DFT results

Formula & Symmetry & Theory & Result \\
\hline
ordered Ga0.5Al0.5 & I41/amd & r²SCAN & resistivity times mean free path along worst axis 5.54 ×10⁻¹⁶ Ω m² \\
SrPdPtAl2 & P4/nmm & r²SCAN & resistivity times mean free path along worst axis 30.7 ×10⁻¹⁶ Ω m² \\
NbW4Mo & C2/m & r²SCAN & resistivity times mean free path along worst axis 10.0 ×10⁻¹⁶ Ω m² \\
CoTa2Se5 & Cmcm & r²SCAN+rVV10 & resistivity times mean free path along worst axis 443 ×10⁻¹⁶ Ω m²; spin polarisation of current 10 % \\
Ca2Rh5Sn4 & Fmmm & r²SCAN & resistivity times mean free path along worst axis 66.8 ×10⁻¹⁶ Ω m² \\
Pt3SnSb5 & P2/m & r²SCAN & resistivity times mean free path along worst axis 58.2 ×10⁻¹⁶ Ω m² \\
Ti2Ni3CuAl2 & P3m1 & r²SCAN & resistivity times mean free path along worst axis 54.2 ×10⁻¹⁶ Ω m² \\
ZrTi2Ga4 & I4/mmm & r²SCAN & resistivity times mean free path along worst axis 18.3 ×10⁻¹⁶ Ω m² \\